| compound | space group | system | method | result | experiment |
|---|---|---|---|---|---|
| Nb5HfC6 | C2/m, No. 12 | - | DFT-r2SCAN | volumetric mass density 8.66 g cm⁻³; energy above the convex hull of competing phases 4 meV per atom; cohesive energy Ec 7.74 eV per atom; electronic DOS g(EF) 0.33 per eV per atom | - |
| Pd2Te3S | P-3m1 | - | r2SCAN+rVV10 | volumetric mass density 7.68 g cm⁻³; energy above the convex hull of competing phases 74 meV per atom; cohesive energy Ec 3.52 eV per atom; electronic DOS g(EF) 0.42 per eV per atom | - |
| Ta2Ti5Si2N10 | R-3m, No. 166 | non-spin-polarized | DFT-r2SCAN | volumetric mass density 6.93 g cm⁻³; cohesive energy Ec 6.68 eV per atom; electronic DOS g(EF) 0.204 per eV per atom | - |
| InClF2 | P-1 | - | r2SCAN+rVV10 | volumetric mass density 3.91 g cm⁻³; energy above the convex hull of competing phases 51 meV per atom; cohesive energy Ec 3.76 eV per atom | - |
| trechmannite (AgAsS2) | - | - | r2SCAN+rVV10 | volumetric mass density 4.52 g cm⁻³; energy above the convex hull of competing phases 107 meV per atom; cohesive energy Ec 3.17 eV per atom | density 4.7 g/cm³ (trechmannite) |
| TiNa2O3 | Cmc21, No. 36 | - | DFT-PBEsol | volumetric mass density 2.70 g cm⁻³; energy above the convex hull of competing phases 31 meV per atom | TiNa2O3 (phase not stated): density 3.19 g/cm³ |
| Ir2Te3S | P63mc, No. 186 | - | r2SCAN+rVV10 | volumetric mass density 9.68 g cm⁻³; energy above the convex hull of competing phases 155 meV per atom; cohesive energy Ec 4.53 eV per atom; electronic DOS g(EF) 0.69 per eV per atom | - |
| perovskite GaGdO3 | - | - | DFT-r2SCAN | volumetric mass density 8.14 g cm⁻³; energy above the convex hull of competing phases 24 meV per atom; cohesive energy Ec 6.02 eV per atom | - |
| KNiP | P4/nmm | - | DFT-r2SCAN | volumetric mass density 2.73 g cm⁻³; energy above the convex hull of competing phases 16 meV per atom; cohesive energy Ec 3.47 eV per atom; electronic DOS g(EF) 0.72 per eV per atom | - |
| Nb2MgAg2O4F6 | P21/c, No. 14 | - | r2SCAN+rVV10 | volumetric mass density 5.49 g cm⁻³; cohesive energy Ec 5.29 eV per atom | - |
| Mg4CdZnTe2Se4 | P21 | - | r2SCAN+rVV10 | volumetric mass density 4.21 g cm⁻³; energy above the convex hull of competing phases 45 meV per atom; cohesive energy Ec 3.29 eV per atom | - |
| Na18AuV5Cl36 | P2/m | - | DFT-HSE06 | volumetric mass density 2.08 g cm⁻³; energy above the convex hull of competing phases 8 meV per atom | - |